Within r²SCAN, monoclinic IrTi₃Si₄ (space group Pm) (-1% (001) biaxial strain) is found to have a length of lattice vector a of 4.865 Å, a b-axis lattice constant of 3.722 Å, a c-axis length of 6.302 Å, a theoretical density of 6.524 g/cm³, a ⟨dNN⟩ of 2.457 Å and a shortest bond length from Ir to its first coordination sphere of 2.460 Å.
Within r²SCAN, monoclinic In₂CdMg₂SiO₈ (space group Cm) (+1.6% (001) biaxial strain) is found to have an electron effective mass m* of 0.29 m₀.
Within MACE-MPA-0 (machine-learned potential), Mg2SnSiO6 (space group Cc) is found to have a volume of 12.0 Å³ per atom.
Within r²SCAN, PbGeSTe (space group R3m) (remark: without LO-TO splitting) is found to have a highest phonon wavenumber at q = 0 (without LO–TO splitting) of 201 cm⁻¹.
Within RPBE, KLa2TaO6 (space group P4mm) is found to have an electron effective mass m* of 0.48 m₀.
rhombohedral ordered Mg₀.₂Zn₀.₈O (space group R-3m) ([0001], [11-20] shear strain component = +2.25%) was studied in rigid-ion Morse (force field), where its elastic strain energy equals 1.535 meV/atom and its shearing stress (τ) equals 2.392 GPa.
monoclinic ZnHgMgTe₃ (space group Cm) was studied in r²SCAN, where its electron effective mass m* equals 0.11 m₀.
hexagonal Al₂InN₃ (space group P6₃mc) was studied in r²SCAN, where its volume equals 12.1 Å³ per atom.
Within GGA-PBEsol, Si5C3Ge2 (space group Cm) (+1.2% uniaxial strain along [001]) is found to have a volume of 13.9 Å³ per atom.
Within GGA-PBEsol, Te2O3Se3 (space group Cmm2) (at 4 GPa) is found to have a mean density of states in a window of roughly ±0.2 eV centred on EF of 0.613 states/eV per atom.
Within GGA-PBEsol, orthorhombic ordered Mg₀.₂₅Zn₀.₇₅Te (space group Amm2) (-0.75% (001) biaxial strain) is found to have a volume of 29.0 Å³ per atom.
beta-FeB (space group Pnma) (+1% (001) biaxial strain) was studied in r²SCAN, where its calculated bandgap energy equals 0.00 eV. In experiments on unstrained FeB (Pnma), the band gap is 0 eV (a metal, no gap).
cubic In₃La (space group Pm-3m) was studied in GGA-PBE, where its bulk modulus B0 equals 49 GPa.
Within PBE+D3(BJ), orthorhombic ordered SnS₁.₅Se₀.₅ (space group Pmc2₁) (+1% axial strain in the [010] direction) is found to have a calculated bandgap energy of 0.66 eV.
trigonal Ta₂ZrC₃ (space group P-3m1) was studied in optB88-vdW, where its mean density of states in a window of roughly ±0.2 eV centred on EF equals 0.296 states/eV per atom.
Within Stillinger-Weber (force field), orthorhombic CdHgSeTe (space group Pmm2) is found to have a lowest optical phonon frequency at Γ (imaginary shown as negative) of 71.46 cm⁻¹.
TaNb4N5 (space group R-3m) was studied in GGA-PBEsol, where its volume equals 10.5 Å³ per atom.
Within HSE, trigonal Bi₃Te₂Se (space group P3m1) (uniaxial strain ∥ [1-100]: -4.5%, transverse dimensions constant) (remark: doubtful: the gap is so narrow that the bands may be crossed or inverted) is found to have a calculated bandgap energy of 0.11 eV.
Within PET-OMat-S (machine-learned potential), collapsed tetragonal Fe₂CaAs₂ (-2.4% (110) biaxial strain) is found to have a lowest optical phonon frequency at Γ (imaginary shown as negative) of 151.3 cm⁻¹.
Within GGA-PBEsol, tetragonal Hf₂LaNaO₆ (space group P4/mmm) is found to have a theoretical density of 7.550 g/cm³, a ⟨dNN⟩ of 2.194 Å, a length of lattice vector a of 4.050 Å, a c-axis length of 8.246 Å and an average distance from the Hf site to its 6 nearest neighbors of 2.052 Å.
Within PBE+D3(BJ), orthorhombic Ti₂ZrHfSe₈ (space group Pmm2) is found to have a length of lattice vector a of 3.612 Å, a b-axis lattice constant of 5.251 Å, a c-axis length of 15.16 Å, a theoretical density of 5.758 g/cm³, a ⟨dNN⟩ of 2.537 Å and a shortest bond length from Zr to its first coordination sphere of 2.545 Å.
Within SevenNet-0 (machine-learned potential), rhombohedral Al₂Ga₂Sc₃LuO₁₂ (space group R3) is found to have a lowest optical phonon frequency at Γ (imaginary shown as negative) of 114.2 cm⁻¹.
Within r²SCAN, tetragonal NbTiBa₂O₆ (space group P4/mmm) (-1% (001) biaxial strain) is found to have a mean density of states in a window of roughly ±0.2 eV centred on EF of 0.208 states/eV per atom.
Within MACE-MPA-0 (machine-learned potential), tetragonal IrTiSr₂O₆ (space group P4/mbm) is found to have a heat of formation of -2.53 eV/atom.
Within PET-OMAD-S (machine-learned potential), In2GaPAs2 (space group P3m1) is found to have a lowest optical phonon frequency at Γ (imaginary shown as negative) of 40.28 cm⁻¹.
Within rev-vdW-DF2, monoclinic AlBP₂ (space group C2/m) (-1% axial strain in the [010] direction) is found to have a mean density of states in a window of roughly ±0.4 eV centred on EF of 0.088 states/eV per atom, an elastic strain energy of 1.189 meV/atom and an applied uniaxial stress (σ > 0 for tension) of -2.457 GPa.
cubic MoZrBa₂O₆ (space group Fm-3m) was studied in PW91 (remark: doubtful), where its largest on-site spin moment equals 0.464 μB.
hexagonal Ru₆LaLuSi₄ (space group P6/mmm) was studied in GGA-PBEsol (remark: doubtful), where its mean density of states in a window of roughly ±0.4 eV centred on EF equals 0.808 states/eV per atom.
Within PBE+D3(BJ), orthorhombic InB₃N₄ (space group Imm2) is found to have a volume of 11.5 Å³ per atom.
Within PET-OMAD-S (machine-learned potential), monoclinic WTiZrSi₆ (space group P2) (-1.5% (001) biaxial strain) is found to have an elastic strain energy of 7.764 meV/atom and a mean in-plane stress σ∥ (positive = tensile) of -5.900 GPa.
Within GGA-PBEsol, tetragonal ordered Zr₀.₅Hf₀.₅N (space group P4/mmm) is found to have a lowest optical phonon frequency at Γ (imaginary shown as negative) of 177.4 cm⁻¹.
Within r²SCAN, monoclinic VNbTi₂N₄ (space group C2/m) (-0.8% (100) biaxial strain) is found to have a longest center-to-vertex distance in the Nb coordination polyhedron of 2.164 Å and a strain component in the direction normal to (100) of 0.673 %.